Calculated properties

Q: What does r2SCAN+U give for CsGeVF6 (space group P1)?
A: The ⟨V_Bader⟩(Cs) is 36.5 Å³, the ⟨V_Bader⟩(Ge) is 19.8 Å³, the ⟨V_Bader⟩(V) is 8.2 Å³ and the ⟨V_Bader⟩(F) is 16.1 Å³.

Q: What does r2SCAN give for Ti2Cr (space group Cmcm, orthorhombic)?
A: The ⟨V_Bader⟩(Ti) is 14.3 Å³ and the ⟨V_Bader⟩(Cr) is 20.6 Å³.

Q: What does r2SCAN give for Pd5AuGa6 (space group Cmmm, orthorhombic)?
A: The ⟨V_Bader⟩(Pd) is 16.9 Å³, the ⟨V_Bader⟩(Au) is 19.7 Å³ and the ⟨V_Bader⟩(Ga) is 12.5 Å³.

Task: estimate the r2SCAN result for ErRu2Si2 (space group I4/mmm).
Answer: ⟨V_Bader⟩(Er) 15.2 Å³, ⟨V_Bader⟩(Ru) 19.4 Å³ and ⟨V_Bader⟩(Si) 13.8 Å³